Computed values

optB88-vdW//rev-vdW-DF2 predicts that the reaction Rh(EtCp)(chd)* → Rh(cyclo[CH2CHCHCHCHCH])(EtCp)* + H* on Rh(100) (chd: 1,3-cyclohexadiene) (remark: the same calculation in rev-vdW-DF2 missed its lab check; a lower path, on which other bonds change too, may exist) has an activation energy from the adsorbed reactant of 1.08 eV and an ETS relative to the gas-phase reactant of -0.78 eV.
optB88-vdW//rev-vdW-DF2 predicts that the reaction NH3* → NH2* + H* on Ru(10-15) precovered with 8.9 NH per nm² (1.35 nm² cell) (remark: the same calculation in rev-vdW-DF2 missed its lab check on clean surfaces' barriers) has an activation energy from the adsorbed reactant of 1.34 eV, a transition-state energy relative to the separately adsorbed products of 1.59 eV, an ETS relative to the gas-phase reactant of 0.49 eV and a change in transition-state energy from the clean surface, with both energies relative to the gas of 0.93 eV.